DFT results

* beryllium cadmium zinc sulfide Be$_3$Cd$_2$Zn$_2$S$_7$ (No. 160): DFT (r2SCAN) (remark: without LO-TO splitting) highest optical phonon frequency at Γ 639 cm^-1